lead zirconium titanium oxide Pb3Zr2TiO9 in #156, neutral point defect V_O (next to 1 Ti and 1 Zr), vs. pure elements, 30 atoms/cell | SOGGA (remark: doubtful: it includes the strain energy of another functional's geometry) | formation energy 4.77 eV
(11-20)-oriented Sc6TeO12 surface in #148, film thickness 9.2 Å | MACE-MPA-0+D3(BJ) (machine-learned potential) | surface energy 1.55 J/m2
lead telluride Pb8Te, (001)-oriented slab, thickness of about 10 Å, with substitution of the outermost Pb by Ge | SG4 | work function 4.44 eV
Heusler AlCo2Nb, point defect Ge_Al, site fraction 1/8 | r2SCAN meta-GGA | substitution energy 0.58 eV
Mg-La-Pt-Pd compound Mg3La3Pt2Pd in #189, (10-10) surface plane, film thickness 19.8 Å | r2SCAN meta-GGA | density of states within about 0.2 eV of the Fermi level 0.790 states/eV per atom
(11-20)-oriented Al2SrGe2O8 surface in #147, film thickness 8.0 Å | HSE06 hybrid DFT | surface energy 1.35 J/m2
Ti4FeNi in P4/mmm, (110) surface, 8.4 Å film | DFT (PBEsol) | density of states within about 0.2 eV of the Fermi level 1.149 states/eV per atom
ordered CdS0.125Se0.875 in #156, point defect Zn_Cd (site 7 of 8), site fraction 1/24 | DFT-LDA (remark: doubtful: it includes the strain energy of another functional's geometry) | substitution energy -0.31 eV
Au-Ga-Al compound Au3Ga2Al, (001)-oriented slab, ~10 Å thick ({001} of the parent tetragonal lattice), outermost Au replaced by Pt | HSE12 | work function 4.62 eV
lutetium iridium telluride Lu6IrTe2 in #189 | r2SCAN meta-GGA | formation energy -0.90 eV/atom
Nb6ON5 in #139 | MACE-MPA-0 (machine-learned potential) | elastic Debye temperature 576.7 K
AgNO3 in #18 | mBJ | calculated band gap 3.27 eV
zirconium ruthenium phosphide ZrRu6P4 in #187 | N12 | density of states within about 0.4 eV of the Fermi level 0.407 states/eV per atom
Sc-Nb-Pt-Sn compound ScNbPt2Sn2 in #31 | DFT (PBEsol) | formation energy -0.86 eV/atom
InSb3Te6 in #6 | r2SCAN+D3(BJ) | energy of mixing from In2Te3 and Sb2Te3 in the R-3m structure -2.848 meV/atom
Ta-Fe-Pd compound TaFePd14 in #123, neutral point defect V_Pd (site 5 of 5), periodic cell with 32 atoms | HSE06 hybrid DFT | density of states within about 0.4 eV of the Fermi level 0.508 states/eV per atom | spin polarisation near the Fermi level -24.90 % | net spin moment of the cell 10.07 μB | largest spin moment on one atom 3.852 μB